{"formula": "Fe3O4", "sg": "Imma", "case": "(101) surface, ending in half a plane of Fe over Fe and 4 O", "xc": "r²SCAN", "surface energy σ [J/m2]": 1.33}
{"formula": "triclinic C16H15CdClN2O2S(010)", "sg": "P-1", "case": "terminated by H over H (out of CH), C (out of CH), H, 3 H, H and 3 C", "xc": "r²SCAN+rVV10", "surface energy σ [J/m2]": 0.09}
{"formula": "beta-elemental tantalum(001)", "sg": "P-421m", "case": "terminated by half a layer of Ta over 11 Ta", "xc": "r²SCAN", "surface energy σ [J/m2]": 2.76, "experiment": "Ta (bcc, Im-3m): mean surface energy = 2.9 J/m² (best value, extrapolated to 0 K)"}
{"formula": "NiFeO(PO4)", "sg": "Pnma", "case": "(010) surface, ending in half a plane of Ni over O", "xc": "r²SCAN+U", "surface energy σ [J/m2]": 1.21}
{"formula": "monoclinic La2ScRhO6(010)", "sg": "P21/c", "case": "terminated by 2 O over La", "xc": "r²SCAN", "surface energy σ [J/m2]": 1.46}
{"formula": "rhombohedral BaZn(CO3)2(01-12)", "sg": "R-3", "case": "terminated by O over C, O, O and BaZn", "xc": "r²SCAN", "surface energy σ [J/m2]": 0.50}
{"formula": "beta-silver bismuth diselenide(10-14)", "case": "terminated by AgBiSe2 over AgBiSe2", "xc": "r²SCAN", "surface energy σ [J/m2]": 0.31}
{"formula": "monoclinic USb2O6(001)", "sg": "C2/m", "case": "terminated by O over Sb", "xc": "r²SCAN+rVV10", "surface energy σ [J/m2]": 0.30}